The (11-20) face of Mo3MnAl2C2 (P3m1) (5.9 Å film) was studied in DFT-HSE06, where its density of states within about 0.2 eV of the Fermi level equals 0.329 states/eV per atom, its spin polarisation near the Fermi level equals 0.44 % and its largest spin moment on one atom equals 3.296 μB.
Within HISS, the (100) face of NbCuAl (I4mm) (7.2 Å film) is found to have a density of states within about 0.2 eV of the Fermi level of 0.370 states/eV per atom.
fcc Ir (Fm-3m) was studied in r2SCAN+SOC, where its density of states within about 0.2 eV of the Fermi level equals 0.880 states/eV per atom and its mean Fermi velocity equals 7.657 10⁵ m/s.
The (101) surface of AgCu (P4/nmm) (8.3 Å film) was studied in optPBE-vdW, where its density of states within about 0.2 eV of the Fermi level equals 0.310 states/eV per atom.
Within DFT-r2SCAN, DyAgPb (P63mc) is found to have a density of states within about 0.2 eV of the Fermi level of 1.669 states/eV per atom, a spin polarisation near the Fermi level of -90.94 % and a largest spin moment on one atom of 4.671 μB.
The (110) face of ScRhCoIn (F-43m) (8.8 Å film) was studied in DFT-HSE06, where its density of states within about 0.2 eV of the Fermi level equals 0.404 states/eV per atom.
Within TM, the (11-20) face of Nb4AgSnC2 (P-6m2) (7.9 Å film) is found to have a density of states within about 0.2 eV of the Fermi level of 0.631 states/eV per atom.
The (11-20) face of SrRhZnIn (R3m) (4.4 Å film) was studied in optPBE-vdW, where its density of states within about 0.2 eV of the Fermi level equals 0.681 states/eV per atom.
The (010) face of Ti5Ge (Cmmm) (12.7 Å film) was studied in DFT-r2SCAN, where its density of states within about 0.2 eV of the Fermi level equals 1.472 states/eV per atom.
Within DFT-PBEsol, a (110) surface slab of Ta8Zn (about 14 Å thick) is found to have a density of states within about 0.2 eV of the Fermi level of 0.954 states/eV per atom.
The (100) surface of Co3Ag2Cu2 (I4mm) (5.3 Å film) was studied in DFT-r2SCAN, where its density of states within about 0.2 eV of the Fermi level equals 0.582 states/eV per atom, its spin polarisation near the Fermi level equals -52.62 % and its largest spin moment on one atom equals 2.037 μB.
The (001) face of CaNi4Ge6 (I-42m) (8.7 Å film) was studied in DFT-HSE06, where its density of states within about 0.2 eV of the Fermi level equals 0.286 states/eV per atom.
The (101) face of Ba3Mg2Zn (P4/mmm) (11.7 Å film) was studied in DFT-HSE06, where its density of states within about 0.2 eV of the Fermi level equals 0.892 states/eV per atom.
A 2D sheet of PtSn2V2Se10 (Cm) (1 layer) was studied in r2SCAN+rVV10 (remark: not the ground state), where its density of states within about 0.2 eV of the Fermi level equals 0.327 states/eV per atom, its spin polarisation near the Fermi level equals 51.20 % and its largest spin moment on one atom equals 1.621 μB.
The (100) face of BaRu2Ge2 (Fddd) (9.5 Å film) was studied in DFT-r2SCAN, where its density of states within about 0.2 eV of the Fermi level equals 0.680 states/eV per atom.
The (010) surface of Co4Ni (Immm) (7.0 Å film) was studied in DFT-PBEsol, where its density of states within about 0.2 eV of the Fermi level equals 1.175 states/eV per atom, its spin polarisation near the Fermi level equals -72.04 % and its largest spin moment on one atom equals 1.849 μB.
The (110) surface of Y2CoZn (P4/mmm) (7.2 Å film) was studied in DFT-PBEsol (remark: doubtful), where its density of states within about 0.2 eV of the Fermi level equals 0.980 states/eV per atom.
The (010) surface of La2CuSn6 (Amm2) (8.9 Å film) was studied in HISS, where its density of states within about 0.2 eV of the Fermi level equals 0.368 states/eV per atom.
The (010) face of Mg2ZnSi (Amm2) (9.7 Å film) was studied in DFT-HSE06 (remark: doubtful), where its density of states within about 0.2 eV of the Fermi level equals 0.278 states/eV per atom.
The (11-20) face of ZrNbRuC (P-6m2) (7.8 Å film) was studied in DFT-HSE06, where its density of states within about 0.2 eV of the Fermi level equals 0.315 states/eV per atom.
Within DFT (LDA), the (001) face of Ni4Al (I4/m) (5.3 Å film) is found to have a density of states within about 0.2 eV of the Fermi level of 1.614 states/eV per atom.
A (110) film of GdCrO4 (about 10 Å thick, with S for the outermost O) was studied in DFT-PBEsol, where its density of states within about 0.2 eV of the Fermi level equals 0.572 states/eV per atom, its spin polarisation near the Fermi level equals 98.50 % and its largest spin moment on one atom equals 6.887 μB.
The (001) face of TiPd4Ni3Ge4 (P-42m) (19.2 Å film) was studied in DFT-PBEsol, where its density of states within about 0.2 eV of the Fermi level equals 0.777 states/eV per atom, its spin polarisation near the Fermi level equals 1.76 % and its largest spin moment on one atom equals 0.127 μB.
Within DFT-r2SCAN, the (100) face of CaAuIn (Pnma) (10.9 Å film) is found to have a density of states within about 0.2 eV of the Fermi level of 0.498 states/eV per atom.